When C replacing Si at the (101) twin boundary in C54-phase TiSi2 (one solute atom per 0.80 nm², with a the shortest axis and c the longest) is calculated with r2SCAN meta-GGA (remark: not checked against measurements; the host has moments that may be an artifact), the free-surface segregation energy from its most stable form, off the lattice sites beside an empty Si site, in bulk TiSi2 (negative if bound) (solute at its most stable site on either fracture surface) is -2.58 eV.